Within transition-state theory on r2SCAN+rVV10, H2 adsorbed on a full inhibitor layer of butanoic acid (bound by nPrCOOH + NH2* → C4H7O2* + NH3; 4.3 per nm²) on amorphous Si3N4 with 4.3 NH2 and 4.3 NH per nm² (1.16 nm² cell) (remark: this method missed its lab check on layers' densities and losses; one patch of a glass that a learned potential made; the slab has a lower form) is found to have a log10(A_des / s⁻¹) for molecular desorption at 250 °C of 12.7, a log10 of the rate constant for non-dissociative desorption in s⁻¹ at 150 °C of 12.8, a log10 of the rate constant for non-dissociative desorption in s⁻¹ at 250 °C of 12.8, a log10 of the rate constant for non-dissociative desorption in s⁻¹ at 350 °C of 12.8 and a log10 of the rate constant for non-dissociative desorption in s⁻¹ at 450 °C of 12.7. H2 adsorbed on SiOCH modeled as methylated amorphous SiO2 with 2.8 Si-CH3 and 1.4 OH groups per nm², following O-H* + MoF6 → O-MoF5* + HF (1.45 nm² cell) was studied in transition-state theory on r2SCAN+rVV10 (remark: not checked against measurements; one patch of a glass that a learned potential made; the slab may have a lower form), where its log10(A_des / s⁻¹) for molecular desorption at 250 °C equals 12.4, its log10 of the rate constant for non-dissociative desorption in s⁻¹ at 150 °C equals 12.4, its log10 of the rate constant for non-dissociative desorption in s⁻¹ at 250 °C equals 12.4, its log10 of the rate constant for non-dissociative desorption in s⁻¹ at 350 °C equals 12.4 and its log10 of the rate constant for non-dissociative desorption in s⁻¹ at 450 °C equals 12.4. H2 adsorbed on amorphous TiO2 with 4.1 OH per nm², carrying the product of O-H* + MoF6 → O-MoF5* + HF (with that O pulled off the surface in the product's settled form) (1.46 nm² cell) was studied in transition-state theory on r2SCAN+rVV10 (remark: not checked against measurements; one patch of a glass that a learned potential made; the precursor's own reaction is doubtful; the reference surface relaxed to a lower form), where its log10(A_des / s⁻¹) for molecular desorption at 250 °C equals 11.5, its log10 of the rate constant for non-dissociative desorption in s⁻¹ at 150 °C equals 12.2, its log10 of the rate constant for non-dissociative desorption in s⁻¹ at 250 °C equals 12.1, its log10 of the rate constant for non-dissociative desorption in s⁻¹ at 350 °C equals 12.0 and its log10 of the rate constant for non-dissociative desorption in s⁻¹ at 450 °C equals 11.9. H2 adsorbed on Si(100)-(2×1), with one H on each dimer atom, carrying the product of Mo(CO)6 → Mo(CO)5* + CO (1.18 nm² cell) was studied in transition-state theory on r2SCAN+rVV10 (remark: not checked against measurements), where its log10(A_des / s⁻¹) for molecular desorption at 250 °C equals 12.0, its log10 of the rate constant for non-dissociative desorption in s⁻¹ at 150 °C equals 12.4, its log10 of the rate constant for non-dissociative desorption in s⁻¹ at 250 °C equals 12.3, its log10 of the rate constant for non-dissociative desorption in s⁻¹ at 350 °C equals 12.3 and its log10 of the rate constant for non-dissociative desorption in s⁻¹ at 450 °C equals 12.2.